First-principles data

| Compound | Case | Functional | Remark | Shortest distance between Ti atoms across the vacancy [Å] |
|---|---|---|---|---|
| N vacancy in a stack of orthorhombic Hf0.5Zr0.5O2 between TiN(111) electrodes with 5.6 more O per nm² | depth in electrode 1.1 Å (from interface 1), coordination 6 Ti, sheet density 6.3×10¹³ cm⁻² | DFT-r2SCAN | one site in one model | 2.91 |